Computed values

At the r2SCAN meta-GGA level, the V_Si–He complex in iridium monosilicide (Pnma, No. 62) (He with 6 Ir and 2 Si neighbors) shows an energy quantum of the softest of the three localised helium vibrations with the host held fixed of 37 meV, an intermediate ħω of the three localized He modes in a rigid host lattice of 47 meV and an energy of the highest of the three local vibrational modes of He in a frozen host lattice of 55 meV.

According to r2SCAN meta-GGA, He migration by the interstitial mechanism in TaN (P-62m) (at the highest saddle for diffusion in three dimensions, He next to 2 Ta and 2 N) has a vibrational quantum of He for the lower of two modes orthogonal to the reaction coordinate (rigid host) of 89 meV and a vibrational quantum of He for the higher of two modes orthogonal to the reaction coordinate (rigid host) of 195 meV.